Calculated properties

## anatase TiO2(101) fluorinated to 5.2 terminal and 5.2 bridging F per nm², following replacement of 1.7 O per nm² with 2 F apiece, reaction O(surface) + 2 HF(g) → 2 F(surface) + H2O(g), 1.16 nm² cell
RPBE//r2SCAN+rVV10 results
remark: not checked against measurements; a rebuilt layer, which a real surface needn't reach
mean ΔE_rxn from zero up to this coverage: -0.71 eV
mean differential reaction energy over the coverage step from 0.9 per nm² to this coverage: -1.08 eV

## rearranged, initially bare monoclinic HfO2(001) surface at an adsorbed HBr coverage of 11.4 nm⁻², reaction HBr(g) → HBr(surface, split or whole), 1.05 nm² cell
RPBE//r2SCAN+rVV10 results
remark: not checked against measurements; a rebuilt layer, which a real surface needn't reach
mean ΔE_rxn from zero up to this coverage: -0.54 eV
mean differential reaction energy over the coverage step from 8.5 per nm² to this coverage: 0.14 eV

## initially clean cubic TaN(100) after adsorption of 10.4 F atoms per nm², reaction HF(g) → F(surface) + 1/2 H2(g), 0.77 nm² cell
r2SCAN+rVV10 results
remark: not checked against measurements; r2SCAN+rVV10's magnetism here may be an artefact; the starting surface has a lower form
mean ΔE_rxn from zero up to this coverage: -1.90 eV

## initially bare Ru(10-10), after adsorbing 4.4 S per nm², reaction H2S(g) → S(surface) + H2(g), 0.92 nm² cell
rev-vdW-DF2//r2SCAN+rVV10 results
remark: r2SCAN+rVV10 missed its lab check; r2SCAN+rVV10's magnetism here may be an artefact
mean ΔE_rxn from zero up to this coverage: -2.81 eV

## initially bare tetragonal SrTiO3(001), SrO-ended, after adsorbing 2.5 HF per nm², reaction HF(g) → HF(surface, split or whole), 1.21 nm² cell
HSE06//r2SCAN+rVV10 results
remark: not checked against measurements
mean ΔE_rxn from zero up to this coverage: -2.07 eV
mean differential reaction energy over the coverage step from 0.8 per nm² to this coverage: -2.02 eV

## originally adsorbate-free diamond(100) with rows of non-buckled dimers in 2×1 order, with 2.0 Cl nm⁻² added by adsorption, reaction 1/2 Cl2(g) → Cl(surface), 1.01 nm² cell
r2SCAN+rVV10 results
remark: this method missed its lab check on metals; r2SCAN+rVV10's magnetism here may be an artefact
mean ΔE_rxn from zero up to this coverage: -2.27 eV

## Ag(111) surface carrying 4.6 adsorbed sulfur atoms per nm², with no termination before adsorption, reaction 1/2 S2(g) → S(surface), 0.86 nm² cell
r2SCAN+rVV10 results
remark: this method missed its lab check; a rebuilt layer, which a real surface needn't reach
mean ΔE_rxn from zero up to this coverage: -1.39 eV
mean differential reaction energy over the coverage step from 3.5 per nm² to this coverage: -1.27 eV

## rearranged form of bare C54-TiSi2(001), after adsorbing 5.1 Br per nm², reaction Br(g) → Br(surface), 1.57 nm² cell
RPBE//r2SCAN+rVV10 results
remark: not checked against measurements; a rebuilt layer, which a real surface needn't reach
mean ΔE_rxn from zero up to this coverage: -3.08 eV

## pristine m-WO3(001) after substitution of S for 5.5 O/nm², reaction O(surface) + H2S(g) → S(surface) + H2O(g), 1.08 nm² cell
RPBE//r2SCAN+rVV10 results
remark: not checked against measurements
mean ΔE_rxn from zero up to this coverage: 0.42 eV
mean differential reaction energy over the coverage step from 3.7 per nm² to this coverage: 0.85 eV

## Nb(110) surface carrying 13.0 adsorbed iodine atoms per nm², with no termination before adsorption, reaction 1/2 I2(g) → I(surface), 0.92 nm² cell
RPBE//r2SCAN+rVV10 results
remark: r2SCAN+rVV10 missed its lab check; a rebuilt layer, which a real surface needn't reach
mean ΔE_rxn from zero up to this coverage: -1.04 eV
mean differential reaction energy over the coverage step from 9.8 per nm² to this coverage: -0.08 eV

## initially unpassivated ZrN(100) with chlorine adsorbed to an areal density of 4.8 atoms/nm², reaction HCl(g) → Cl(surface) + 1/2 H2(g), 0.84 nm² cell
rev-vdW-DF2//r2SCAN+rVV10 results
remark: not checked against measurements
mean ΔE_rxn from zero up to this coverage: -2.07 eV

## 4H polytype SiC(11-20), adsorbed F coverage 11.2 nm⁻² on the initially clean surface, reaction HF(g) → F(surface) + 1/2 H2(g), 1.07 nm² cell
RPBE//r2SCAN+rVV10 results
remark: r2SCAN+rVV10 missed its lab check on metals; a rebuilt layer, which a real surface needn't reach
mean ΔE_rxn from zero up to this coverage: -1.38 eV

## rearranged, initially bare m-ZrO2(001) slab with O replaced at an areal density of 0.9 nm⁻² by 2 Cl per O, reaction O(surface) + Cl2(g) → 2 Cl(surface) + 1/2 O2(g), 1.07 nm² cell
rev-vdW-DF2//r2SCAN+rVV10 results
remark: not checked against measurements
mean ΔE_rxn from zero up to this coverage: -1.99 eV

## I-adsorbed Ge(100) (θ = 1.6 I/nm², clean starting surface: p(2×2), buckled dimers), reaction 1/2 I2(g) → I(surface), 1.28 nm² cell
r2SCAN+rVV10 results
remark: this method missed its lab check on metals
mean ΔE_rxn from zero up to this coverage: -1.69 eV

## previously adsorbate-free (110) face of rutile-structure GeO2 in which 2 fluorine atoms take the place of each of 5.6 oxygen atoms per nm², reaction O(surface) + 2 HF(g) → 2 F(surface) + H2O(g), 1.07 nm² cell
rev-vdW-DF2//r2SCAN+rVV10 results
remark: not checked against measurements; sensitive to the slab's thickness
mean ΔE_rxn from zero up to this coverage: -0.95 eV
mean differential reaction energy over the coverage step from 3.7 per nm² to this coverage: -0.60 eV

## Rh(100) surface carrying 10.5 adsorbed nitrogen atoms per nm², with no termination before adsorption, reaction 1/2 N2(g) → N(surface), 1.15 nm² cell
RPBE//r2SCAN+rVV10 results
remark: r2SCAN+rVV10 missed its lab check; a rebuilt layer, which a real surface needn't reach; r2SCAN+rVV10's magnetism here may be an artefact
mean ΔE_rxn from zero up to this coverage: 0.34 eV
mean differential reaction energy over the coverage step from 7.0 per nm² to this coverage: 1.18 eV

## GaN(0001) with 75% of the surface Ga atoms terminated by NH2 and 25% by NH3, after replacement of 8.6 NH2/nm² with Cl, reaction NH2(surface) + 1/2 Cl2(g) → Cl(surface) + 1/2 N2(g) + H2(g), 1.05 nm² cell
RPBE//r2SCAN+rVV10 results
remark: not checked against measurements; the polar slab has an unscreened field
mean ΔE_rxn from zero up to this coverage: -0.86 eV

## (100) surface of Si0.5Ge0.5, reconstructed p(2×2) with buckled dimers and initially bare, after adsorbing 6.5 H per square nanometre, reaction H(g) → H(surface), 1.23 nm² cell
RPBE//r2SCAN+rVV10 results
remark: r2SCAN+rVV10 missed its lab check on metals; one random arrangement of the alloy
mean ΔE_rxn from zero up to this coverage: -2.89 eV

## Si(100)-(2×1), with one Br on each dimer atom, after replacing 0.8 Br per nm² by F, reaction Br(surface) + HF(g) → F(surface) + HBr(g), 1.18 nm² cell
rev-vdW-DF2//r2SCAN+rVV10 results
remark: r2SCAN+rVV10 missed its lab check on metals
mean ΔE_rxn from zero up to this coverage: -0.14 eV

## Al(100) surface carrying 18.9 adsorbed sulfur atoms per nm², with no termination before adsorption, reaction S(g) → S(surface), 1.27 nm² cell
rev-vdW-DF2//r2SCAN+rVV10 results
remark: r2SCAN+rVV10 missed its lab check; a rebuilt layer, which a real surface needn't reach
mean ΔE_rxn from zero up to this coverage: -5.07 eV

## Cu(111) surface carrying 18.2 adsorbed bromine atoms per nm², with no termination before adsorption, reaction Br(g) → Br(surface), 0.66 nm² cell
rev-vdW-DF2//r2SCAN+rVV10 results
remark: r2SCAN+rVV10 missed its lab check; a lower structure may exist; a rebuilt layer, which a real surface needn't reach
mean ΔE_rxn from zero up to this coverage: -2.24 eV

## rearranged configuration of a-InGaZnO4 with surface OH after HCl adsorption at 5.2 molecules/nm², reaction HCl(g) → HCl(surface, split or whole), 1.16 nm² cell
HSE06//r2SCAN+rVV10 results
remark: not checked against measurements; a rebuilt layer, which a real surface needn't reach; one patch of a glass that a learned potential made
mean ΔE_rxn from zero up to this coverage: -1.34 eV
mean differential reaction energy over the coverage step from 3.4 per nm² to this coverage: -1.27 eV

## fluorine-modified α-Al2O3(1-102) (6.6 O/nm² of the bare surface replaced, each by 2 F), reaction O(surface) + F2(g) → 2 F(surface) + 1/2 O2(g), 1.22 nm² cell
HSE06//r2SCAN+rVV10 results
remark: not checked against measurements; a rebuilt layer, which a real surface needn't reach
mean ΔE_rxn from zero up to this coverage: -5.21 eV

## α-quartz SiO2(0001) carrying 9.7 F/nm², where 0.7 O/nm² were each replaced by 2 F, reaction O(surface) + 2 HF(g) → 2 F(surface) + H2O(g), 1.44 nm² cell
rev-vdW-DF2//r2SCAN+rVV10 results
remark: not checked against measurements
mean ΔE_rxn from zero up to this coverage: -0.64 eV